Calculated properties

r²SCAN+rVV10 gives the band of the rock of CH3 bonded to C (mixed with the N-C stretch of CH2 bonded to C and N; C-C stretch of CH3 bonded to C; the 3rd highest in wavenumber of 4 such; one mode per cell) at the reacting site after the step O-H* + Hf(NEtMe)4 → O-Hf(NEtMe)3* + HNEtMe on OH-terminated amorphous SiO2 (4.1 OH nm⁻²) (1.5 nm² cell) (remark: such values missed their lab check in r2SCAN+rVV10; one small patch, and a learned potential made the glass; the product may have lower forms) a harmonic frequency of 895 1/cm and a harmonic wavenumber with deuterium substituted for hydrogen of 724 1/cm.